Simulation summary

According to r2SCAN+U, Mg1 Ni1 O4 Zr1 [#51] has a largest atomic moment of 1.65 μB, a magnetisation of 0.00 T and a lead of parallel spins over the best other order of -119 meV per magnetic atom.
At the r2SCAN+rVV10 level, the (101̄0) Cl9 Cs3 Eu2 surface [#164] shows a surface energy of 0.22 J/m2.
At the DFT (r2SCAN) level, the (20-21) surface of Al2O3 [P61] (remark: may be polar) shows a surface energy of 1.66 J/m2. In experiments on Al2O3 (phase not stated), the mean surface energy is 0.905 J/m² (face).
At the DFT (r2SCAN) level, calcium metaplumbate (CaPbO₃) [#161] shows a shear modulus of 51 GPa and a Young's modulus of 135 GPa.
At the DFT (r2SCAN) level, CaNdCo2 [R3m] (remark: 4f moments left out) shows a lead of parallel spins over the best other order of -37 meV per magnetic atom.
At the DFT (r2SCAN) level, the (010) surface of rubidium auride (RbAu) [#63] shows a surface energy of 0.14 J/m2.
According to hybrid DFT (HSE06), B6 Be13 C2 Si3 [#1] has a computed least direct gap of 0.54 eV.
At the r2SCAN+rVV10 level, F2 Rb6 S5 [#1] shows a magnetic moment of 0.00 μB/atom.
According to DFT (r2SCAN), AlGe [P-1] has a volume of 19.7 Å³/atom.
According to DFT (r2SCAN), Ba3 Fe1 N5 W1 [#51] has a volume of 20.1 Å³/atom.
According to DFT (r2SCAN), Ir1 Os1 Ti3 [#63] has a formation energy of -0.77 eV/atom.
At the r2SCAN+U level, Au2 Cr1 O6 Pt1 [#65] shows a formation energy of -0.74 eV/atom.
According to DFT (r2SCAN), the (103) Ba1 Cd1 O1 S1 surface [#119] has a surface energy of 0.59 J/m2.
At the DFT (r2SCAN) level, Ag1 Ga1 O5 Si1 [#1] shows a density of 4.43 g/cm³, an energy above competing phases of 76 meV/atom, a cohesive energy of 4.84 eV/atom and a states at Fermi level of 0.10 per eV per atom.
According to DFT (r2SCAN), N1 Ni1 Sr1 [#62] (remark: the magnetic order is undecided) has a largest atomic moment of 0.60 μB, a magnetisation of 0.07 T, a size of the spin polarisation at Fermi level of 15 % and a lead of parallel spins over the best other order of -24 meV per magnetic atom.
At the r2SCAN+U level, Ag1 O7 P2 V1 [#14] shows a formation energy of -2.26 eV/atom.